Simulation summary

[PET-OMAD-S (machine-learned potential)] AlBa2O4 [#139]: elastic constant C44 = 41.35 GPa, Poisson's ratio (Hill average) = 0.301, longitudinal speed of sound in a polycrystal = 5.216 km/s, transverse speed of sound in a polycrystal = 2.784 km/s, elastic Debye temperature = 380.2 K